Simulation summary

HfI adsorbed on Si-terminated HfSi(210) (axes b < c < a); rev-vdW-DF2; Bader charge on the adsorbate (net): 0.30 e; work function change upon adsorption at one adsorbate per 1.07 nm²: -0.28 eV; maximum harmonic vibrational wavenumber of the adsorbate: 169 cm-1